orthorhombic ordered InP0.75Sb0.25 in #38, (100) biaxial strain, ε = +0.75%; r2SCAN+D4; computed band gap: 0.00 eV
cubic CdO2, (110) biaxial strain, ε = -2.4%; vdW-DF-C09; computed band gap: 1.28 eV